According to PET-OMAD-S (machine-learned potential), tetragonal K2BrF (P4/mmm) (remark: doubtful: the cell and its end members may not have kept one structure) has a mixing energy relative to KF and KBr in the Fm-3m structure of 157.8 meV atom⁻¹.